SrO2H2 in Pnma, orthorhombic by r2SCAN meta-GGA -> optical dielectric constant calculated with r2SCAN 2.66
ZnCs3Br5 in I4/mcm, tetragonal by r2SCAN meta-GGA -> optical dielectric constant calculated with r2SCAN 2.87
LaHSe in P6_3/mmc, hexagonal by r2SCAN meta-GGA -> optical dielectric constant calculated with r2SCAN 7.26
NeSrTa2O6 in P4/mmm, tetragonal by r2SCAN meta-GGA -> optical dielectric constant calculated with r2SCAN 4.76